DFT results

WC gives a neutral copper interstitial defect in PtPbAsO₆ in P312, no. 149 (supercell of 27 atoms) a density of states within about 0.4 eV of the Fermi level of 0.324 states/eV per atom, a spin polarisation near the Fermi level of -11.90 %, a net spin moment of the cell of 0.588 μB and a largest spin moment on one atom of 0.295 μB.

PBEsol+SOC gives NdScGe in I4/mmm, no. 139 a density of states within about 0.2 eV of the Fermi level of 2.412 states/eV per atom, a largest spin moment on one atom of 3.178 μB and a largest orbital moment on one atom, in size of 2.205 μB.

HISS gives an YGaGe(112̄0) slab in P3m1, no. 156 (t_film = 10.3 Å) (remark: doubtful: the cell's symmetry or starting geometry may have kept it from a lower structure) a density of states within about 0.2 eV of the Fermi level of 0.295 states/eV per atom.

MS-PBEl gives an ordered Sn₀.₅Ge₀.₂₅Si₀.₂₅O₂(010) slab in Imm2, no. 44 (t_film = 9.7 Å) a computed smallest direct gap of 1.490 eV.

DFT-LDA predicts that the (110) surface of Hf3Mn2Ir in P4/mmm (8.9 Å film) has a density of states within about 0.2 eV of the Fermi level of 0.968 states/eV per atom, a spin polarisation near the Fermi level of -57.59 % and a largest spin moment on one atom of 2.146 μB.

GGA-PBEsol predicts that a hexagonal Ni₃Sn(0001) slab (t_film = 6.3 Å) has a surface energy of 1.7 J/m².

r2SCAN+D3(BJ)-ATM predicts that a mercury-for-gallium substitution (5-fold site) in ordered LaRh₂Ga₁.₅Al₀.₅ in C222, no. 21 (1 of 9 replaced) has a density of states within about 0.4 eV of the Fermi level of 0.512 states/eV per atom.

r2SCAN meta-GGA gives CdHgZn6Te7Se in Cm a mean electron effective mass of 0.10 electron masses.

revTPSS gives a platinum-for-iridium substitution in B2 IrAl in Pm3̄m, no. 221 (1 of 16 replaced) (remark: doubtful: it includes the strain energy of another functional's geometry) a substitution energy of 0.5 eV.

mBEEF predicts that a Rb₂HgGeSe₄(100) slab in I4̄, no. 82 (t_film = 11.6 Å) has a computed smallest direct gap of 1.717 eV.

r2SCAN+SOC predicts that a BaBiS₂F(100) slab in P4/nmm, no. 129 (t_film = 4.2 Å) has an electron affinity of 4.4 eV.

vdW-DF-C09 predicts that ordered Pb₂CdTe₁.₅Se₁.₅ in C2, no. 5 (remark: doubtful: the cell and its end members may not have kept one structure) has an energy of mixing from Pb2CdSe3 and Pb2CdTe3 in the Immm structure of 14.01 meV/atom.

GGA-PBEsol predicts that TiCr5Si2 in P-4m2 has a formation energy of -0.4 eV per atom.

MACE-MPA-0 (machine-learned potential) predicts that HfTi₂Al₂ in P4/mbm, no. 127 has an elastic constant C44 of 94.79 GPa, a Poisson's ratio (Hill average) of 0.262, a longitudinal speed of sound in a polycrystal of 6.293 km/s, a transverse speed of sound in a polycrystal of 3.572 km/s and an elastic Debye temperature of 455.9 K.

DFT-LDA gives a Li₃YAs₂(112̄0) slab in P3̄m1, no. 164 (t_film = 12.6 Å) an electron affinity of 3.5 eV.

r2SCAN meta-GGA gives a SrIrGaO₆(112̄0) slab in P312, no. 149 (t_film = 5.1 Å) an electron affinity of 5.3 eV.

r2SCAN meta-GGA predicts that ordered PtS₀.₈Se₀.₆Te₀.₆ in P3m1, no. 156 has a density of states within about 0.4 eV of the Fermi level of 0.240 states/eV per atom.

GGA-PBEsol predicts that an YInSn(112̄0) slab in P3m1, no. 156 (t_film = 9.1 Å) has a work function of 3.8 eV.

optPBE-vdW gives a tin-for-aluminum substitution in MnFe₂Al in I4/mmm, no. 139 (1 of 8 replaced) (remark: doubtful: the moment doesn't fit the electron count, so bands are partly filled on this k-mesh) a net spin moment of the cell of 0.577 μB and a largest spin moment on one atom of 2.300 μB.

GGA-PBEsol gives the (11-20) surface of Ba2AuP in R3m (11.4 Å film) an electron affinity of 2.2 eV.

r2SCAN meta-GGA gives a neutral vanadium-on-titanium antisite in CrTiVSe₄ in P1, no. 1 (35-atom cell, chemical potentials of the pure elements) a formation energy of 0.7 eV.

HSE06 hybrid DFT predicts that a mercury-for-gold substitution in AuNiSb in F4̄3m, no. 216 (1 of 8 replaced) has a density of states within about 0.4 eV of the Fermi level of 0.402 states/eV per atom.

HSE06 hybrid DFT gives a Ti₃Al₇(110) slab in C2/m, no. 12 (t_film = 11.2 Å) (remark: doubtful: it includes the strain energy of another functional's geometry) a surface energy of 1.8 J/m².

GGA-PBEsol gives BaZn₂Al in R3m, no. 160 a lowest optical phonon at the zone centre (negative if imaginary) of 57.06 cm⁻¹.